{"compound": "isolated W adatom on Ta(110) with 25% Mg in the top layer", "method": "RPBE", "remark": "the same calculation in r2SCAN+rVV10 missed its lab check on metal adatoms; the adatom is metastable, as it's lower once it enters or rearranges the surface; the added element's arrangement is assumed", "ΔE_ads from the free atom (negative = exothermic) [eV]": -5.916}
{"compound": "aqueous cleavage of the Si-Si bond of SiH-Si at a corner of a ten-atom cage cut from silicon and capped with H, as on a (111) face (a cluster model of silicon) by water (helped by H3PO4)", "system": "3 additional explicit water molecules, 1 M etchant, associative mechanism", "method": "PBE0-D3(BJ)/SMD//B3LYP-D4", "remark": "this method missed its lab check", "G(reactant complex) − G(separated reactants) at 25 °C [kJ mol⁻¹]": 28.4, "ΔG_TS1 referenced to the separate reactants (Si–O bond making and H transfer, T = 25 °C) [kJ mol⁻¹]": 160.5, "G(first intermediate, adduct) − G(separated reactants) at 25 °C [kJ mol⁻¹]": 136.6, "relative Gibbs energy ΔG of INT2 (bond cleaved, incoming group bound to the central atom, 25 °C, separated reactants as zero) [kJ mol⁻¹]": 132.5, "relative free energy of the product complex (PC) at 25 °C, with the sum of the isolated reactants set to zero [kJ mol⁻¹]": 5.6}
{"compound": "Si₃H₈* → SiH₃SiH₂SiH₂* + H* on Si-terminated HfSi(210) (b < c < a)", "method": "harmonic transition-state theory on RPBE//rev-vdW-DF2", "remark": "an adsorbate has partly split", "log10 kf(200 °C) in s⁻¹": 10.6, "log10 kf(300 °C) in s⁻¹": 11.1, "log10 kf(400 °C) in s⁻¹": 11.5, "log10 of the reverse rate coefficient in s⁻¹ per surface site at 300 °C, for unit coverages of the reacting species": 9.1}
{"compound": "Ru(10-10) whose terrace holds 6.5 Cl atoms per nm²", "system": "etch step *RuO2 + *Cl → RuO2Cl(g) (the Ru is an adatom, and takes Cl from the terrace), 0.92 nm² supercell", "method": "RPBE//r²SCAN+rVV10", "remark": "not checked against measurements; its electronic state is in doubt; r2SCAN+rVV10's magnetism here may be an artefact", "energy of reaction to the adsorbed products, desorption energy not included [eV]": -0.19}
{"compound": "bare m-ZrO₂(-111) surface", "system": "C atom (in C2F3O2; bonded to 3 F and C) of reacted CF3COOH (split into C2F3O2 (on Zr) and H (on O)), θ = 0.75 nm⁻²", "method": "HSE06 ΔSCF on r²SCAN+rVV10 geometries", "remark": "its lab check passed, but had no case like this; other products may be lower", "binding energy Eb of the carbon 1s level with respect to the vacuum level of the surface without adsorbates (calibrated to one measured line) [eV]": 297.62}
{"compound": "bare m-HfO₂(-111)", "system": "reaction Si2Cl6 → SiCl3* + SiCl3* (dissociative adsorption; SiCl3 = trichlorosilyl), cell area 1.31 nm²", "method": "r²SCAN+rVV10", "difference in surface-normal dipole per cell, reacted surface without any gaseous product minus the step's starting surface (positive towards the vacuum) [e Å]": 0.03}
{"compound": "beta-silicon carbide", "system": "Pt_Si center, spin state with total moment 0 μB for defect charge +2 and 1 μB for defect charge +1", "method": "HISS", "remark": "the same atoms are lower as another defect; the carrier changes its orbital on the way; from an extrapolated curve; such barriers missed their lab check, and real ones can be far lower", "classical electron capture barrier at charge +2 from the configuration coordinate diagram [eV]": 1.81}
{"compound": "amorphous In-Ga-Zn-O (In:Ga:Zn = 2:1:3)", "system": "O atom (bonded to 1 In, 1 Ga and 1 Zn; 3.07 Å from the defect) at an O vacancy holding two H (charge 0; as two H on metals; the missing O was bonded to 1 Ga and 3 Zn; nearest metals Zn at 1.9 Å, Zn at 2.0 Å, Zn at 2.5 Å, Ga at 3.2 Å and Zn at 3.3 Å)", "method": "LAK on r²SCAN geometries", "remark": "such values missed their lab check; a learned potential made the glass", "¹⁷O quadrupolar coupling constant C_Q [MHz]": 5.29}